First-principles data

Calculations on lanthanum zirconium nitride (LaZrN2) (R-3m, #166) ((0001)-plane biaxial strain: +2.25%, cell clamped out of plane) with GGA-PBEsol yield a near-Fermi-level density of states (DOS, window half-width ≈ 0.2 eV) of 0.273 states/eV per atom, an average band velocity magnitude at E_F of 7.345 10⁵ m/s, an elastic strain energy of 17.78 meV atom⁻¹ and a mean in-plane stress σ_∥ (positive = tensile) of 8.574 GPa.

With r²SCAN, we obtain for the Ir-Al compound Ir7Al (Fm-3m, #225) a near-Fermi-level density of states (DOS, window half-width ≈ 0.2 eV) of 0.698 states/eV per atom.

With LAK, we obtain for manganese aluminum oxide (Mn6Al2O) (P-3m1, #164) a near-Fermi-level density of states (DOS, window half-width ≈ 0.2 eV) of 0.585 states/eV per atom, a spin polarisation near the Fermi level of -40.31 % and a largest atomic spin magnetic moment of 3.650 μB.

Calculations on the Ir-Ni-Cu-Al compound IrNiCu3Al5 (Cm, #8) with vdW-DF-C09 yield a near-Fermi-level density of states (DOS, window half-width ≈ 0.2 eV) of 0.311 states/eV per atom.

Calculations on calcium nickel tin carbide (Ca2Ni6SnC) (R-3m, #166) with BLYP yield a near-Fermi-level density of states (DOS, window half-width ≈ 0.2 eV) of 0.538 states/eV per atom.

With r2SCAN+SOC, we obtain for the Ti-Ag-Al compound TiAg2Al (P4/mmm, #123) a near-Fermi-level density of states (DOS, window half-width ≈ 0.2 eV) of 0.472 states/eV per atom, a largest atomic spin magnetic moment of 0.923 μB and a largest magnitude of the atomic orbital moment μ_L of 0.010 μB.

With r2SCAN+SOC, we obtain for the W-Co compound WCo2 (C2/m, #12) (pressure: 3 GPa) a near-Fermi-level density of states (DOS, window half-width ≈ 0.2 eV) of 1.000 states/eV per atom.

With DFT-LDA, we obtain for iron cobalt germanide (FeCo3Ge) (Cmcm, #63) a near-Fermi-level density of states (DOS, window half-width ≈ 0.2 eV) of 1.134 states/eV per atom, a spin polarisation near the Fermi level of -56.50 % and a largest atomic spin magnetic moment of 2.627 μB.

Calculations on calcium gold germanide (CaAu5Ge2) (Immm, #71) with HSE yield a near-Fermi-level density of states (DOS, window half-width ≈ 0.2 eV) of 0.267 states/eV per atom.

Calculations on O6 Ru1 Sb2 Ti1 (C2/m, #12) with TPSS yield a near-Fermi-level density of states (DOS, window half-width ≈ 0.2 eV) of 0.258 states/eV per atom.

Calculations on As1 Te2 (R-3m, #166) (with the lattice vectors of AsSe2) with rVV10 yield a near-Fermi-level density of states (DOS, window half-width ≈ 0.2 eV) of 0.559 states/eV per atom.

Calculations on lanthanum copper oxide (LaCuO3) (Pm-3m, #221) (pressure: 16 GPa) with GW (G0W0 from PBEsol) yield a near-Fermi-level density of states (DOS, window half-width ≈ 0.2 eV) of 0.194 states/eV per atom.

With r²SCAN, we obtain for Ni2Ge (dinickel germanide) (P-62m, #189) (ε_biax = -1% in the (0001) plane) a near-Fermi-level density of states (DOS, window half-width ≈ 0.2 eV) of 0.343 states/eV per atom, an elastic strain energy of 1.061 meV atom⁻¹ and a mean in-plane stress σ_∥ (positive = tensile) of -1.282 GPa.

Calculations on IrSi (iridium monosilicide) (P21/c, #14) ((001)-plane biaxial strain: +2.4%, cell clamped out of plane) with r²SCAN yield a near-Fermi-level density of states (DOS, window half-width ≈ 0.2 eV) of 0.096 states/eV per atom, an elastic strain energy of 26.92 meV atom⁻¹ and a mean in-plane stress σ_∥ (positive = tensile) of 12.13 GPa.

Calculations on Hf2 Re1 S3 Se3 (Cm, #8) (ε_biax = +0.5% in the (001) plane) with HSE06+D3(BJ) yield a near-Fermi-level density of states (DOS, window half-width ≈ 0.2 eV) of 0.107 states/eV per atom, an elastic strain energy of 0.376 meV atom⁻¹ and a mean in-plane stress σ_∥ (positive = tensile) of 0.599 GPa.

With HISS, we obtain for the Fe-Co-Pt compound FeCo3Pt (P21/m, #11) (ε_biax = -1.5% in the (001) plane) (remark: doubtful: the cells may be in different spin or electronic states, so their differences needn't come from the stated change) a near-Fermi-level density of states (DOS, window half-width ≈ 0.2 eV) of 0.227 states/eV per atom, a spin polarisation near the Fermi level of -24.50 % and a largest atomic spin magnetic moment of 3.387 μB.

Calculations on strontium magnesium niobium oxide (Sr2MgNbO6) (C2/m, #12) with r²SCAN yield a near-Fermi-level density of states (DOS, window half-width ≈ 0.2 eV) of 0.605 states/eV per atom.

Calculations on the Ca-Au-Bi compound CaAuBi (P63mc, #186) (ε_biax = +3% in the (0001) plane) with MS-PBEl yield a near-Fermi-level density of states (DOS, window half-width ≈ 0.2 eV) of 0.126 states/eV per atom, an elastic strain energy of 17.80 meV atom⁻¹ and a mean in-plane stress σ_∥ (positive = tensile) of 3.422 GPa.

With LAK, we obtain for ordered Hf0.25Ti0.75Si0.5Ge0.5 (Pm, #6) a near-Fermi-level density of states (DOS, window half-width ≈ 0.2 eV) of 0.262 states/eV per atom.

Calculations on lanthanum platinum lead silicide (LaPtPb2Si) (I4mm, #107) with r2SCAN+SOC yield a near-Fermi-level density of states (DOS, window half-width ≈ 0.2 eV) of 0.303 states/eV per atom.

Calculations on Ag3Cu7 (C2/m) with r²SCAN yield a near-Fermi-level density of states (DOS, window half-width ≈ 0.2 eV) of 0.269 states/eV per atom.

Calculations on ordered Mg0.5Zn0.5LaGe (Immm, #71) with GGA-PBEsol yield a near-Fermi-level density of states (DOS, window half-width ≈ 0.2 eV) of 0.552 states/eV per atom, a Hill shear modulus of 39.26 GPa, a polycrystalline Young's modulus (Hill) of 97.09 GPa, a Poisson's ratio ν_H in the Hill approximation of 0.236, a v_L (polycrystal) of 4.318 km s⁻¹ and a polycrystalline transverse sound velocity of 2.537 km s⁻¹.

Calculations on Bi2Te3-type In2Te3 (R-3m) (+6.75% shear strain between [1-100] and [11-20]) with DFT-LDA yield a near-Fermi-level density of states (DOS, window half-width ≈ 0.2 eV) of 0.334 states/eV per atom.

Calculations on hafnium titanium telluride (Hf2TiTe6) (C2/m, #12) with rev-vdW-DF2 yield a near-Fermi-level density of states (DOS, window half-width ≈ 0.2 eV) of 0.352 states/eV per atom.